Calculated properties

CaAu₄In₂Sn [R3̄m]; SOGGA; theoretical band gap: 0.00 eV
MgV2O4 [Fd-3m], on the lattice of MgCo2O4; DFT (PBEsol); theoretical band gap: 0.00 eV
CO2 [Pa-3]; TM; theoretical band gap: 6.91 eV
WSi₇C₈ [P3m1]; M11-L; theoretical band gap: 0.00 eV